First-principles data

With ωB97M-V/C-PCM//B3LYP-D4, we obtain for Si–N bond cleavage in Si(NH2)3-NHBH2 (a cluster model of SiBN) by HF together with H3O⁺ in aqueous solution (3 additional explicit water molecules, 1 M preassociated etchant, associative pathway) (remark: this method missed its lab check; in ωB97M-V/SMD it lies below a neighboring minimum, so is no barrier from that side) a ΔG of TS2 vs. separated reactants (H transfer, 25 °C) of -46.5 kJ mol⁻¹.
Calculations on the aqueous cleavage of the Si-N bond of Si(NHSiH3)(NH2)2-NHSiH3 (a cluster model of silicon nitride) by HF (3 further explicit waters, etchant at 1 mol/L, associative path) with ωB97M-V/SMD//B3LYP-D4 (remark: this method missed its lab check; in ωB97M-V/SMD it lies below a neighboring minimum, so is no barrier from that side) yield a G_rel of the 2nd TS (2 H transfers, T = 25 °C, zero at isolated reactants) of 17.7 kJ mol⁻¹, a TS3 free energy referenced to the free reactants (H transfer, 25 °C) of 20.1 kJ mol⁻¹ and a G_rel of the 4th TS (Si–N bond-breaking step, 25 °C, separated reactants as reference) of -6.3 kJ mol⁻¹.
Calculations on the oxidation reaction between H2O2(aq) and the silicon-carbon bond of Si(OSiH3)3-CH3 (cluster representation of a low-permittivity organosilicate) (extra explicit H2O: 3, etchant: 1 mol/L, reaction type: multistep oxidation) with ωB97M-V/C-PCM//B3LYP-D4 (remark: this method missed its lab check; probably too high, as this functional overestimates saddles with a long O-O bond) yield a Gibbs energy of the second transition state relative to the separated reactants (C-O forms, Si-C breaks and O-O breaks, 25 °C) of 179.5 kJ/mol.
With PBE0-D3(BJ)/SMD//B3LYP-D4, we obtain for Si–N bond cleavage in Si(CH3)2(NH2)-NHSiH3 (a cluster model of SiCN) by HF together with H3O⁺ in aqueous solution (3 additional explicit water molecules, 1 M preassociated etchant, associative pathway) (remark: this method missed its lab check; in ωB97M-V/SMD it lies below a neighboring minimum, so is no barrier from that side) a ΔG of TS2 vs. separated reactants (H transfer, 25 °C) of -45.5 kJ mol⁻¹.
Calculations on the acid hydrolysis of the Si–C bond in Si(OH)3-CH2SiH3 (a cluster model of SiC or SiCO) by H3O⁺ in aqueous solution (dissociative mechanism, 2 additional explicit waters, etchant concentration 1 mol/L) with LC-ωPBE-D3(BJ)/SMD//B3LYP-D4 (remark: this method missed its lab check; no saddle was found, so a constrained structure stands in for it; probably too high, as the hydronium must stay beside the bond) yield a Gibbs energy of the second transition state relative to the separated reactants (Si-C breaks, 25 °C) of 144.8 kJ/mol.
Calculations on the aqueous cleavage of the Sb-O bond of Sb(OH)2-OSb(OH)2 (a cluster model of the native oxide of a III-V compound of Sb) by HF with H3O⁺ (3 additional explicit water molecules, 1 M preassociated etchant, associative pathway) with ωB97M-V/SMD//B3LYP-D4 (remark: this method missed its lab check; in ωB97M-V/SMD it lies below a neighboring minimum, so is no barrier from that side) yield a ΔG of TS2 vs. separated reactants (H transfer, 25 °C) of -15.0 kJ mol⁻¹.
With PBE0-D3(BJ)/SMD//B3LYP-D4, we obtain for the aqueous cleavage of the Si-N bond of Si(NH2)2(OH)-NHSiH3 (a cluster model of silicon nitride) by water (helped by H2SO4) (3 further explicit waters, etchant at 1 mol/L, its parts already together, associative path) (remark: this method missed its lab check; in ωB97M-V/SMD it lies below a neighboring minimum, so is no barrier from that side) a ΔG of TS2 vs. separated reactants (H transfer, 25 °C) of -65.3 kJ mol⁻¹ and a free energy of the H-transfer transition state TS4 relative to the isolated reactants at 25 °C of -62.8 kJ mol⁻¹.
Calculations on Si-N bond breaking by acid hydrolysis (H3O⁺ in water, Si3N4 cluster model Si(OH)3-NH2) (3 additional explicit water molecules, 1 M etchant, associative mechanism) with ωB97M-V/C-PCM//B3LYP-D4 (remark: this method missed its lab check; in ωB97M-V/SMD it lies below a neighboring minimum, so is no barrier from that side) yield a ΔG of TS2 vs. separated reactants (H transfer, 25 °C) of -5.6 kJ mol⁻¹.